{"formula": "Pd2PtGa", "sg": "P4/mmm", "xc": "r2SCAN", "resistivity–mean free path product along the worst axis [×10⁻¹⁶ Ω m²]": 9.29}
{"formula": "Ti3PdC", "sg": "C2/m", "xc": "r2SCAN", "resistivity–mean free path product along the worst axis [×10⁻¹⁶ Ω m²]": 26.3, "current spin polarisation P [%]": 1}